DFT results

formula	space group	system	theory	valence band maximum below the vacuum level [eV]
SnSiC2	R3m, rhombohedral	(11-20) face, 10.0 Å film	DFT (r2SCAN)	5.1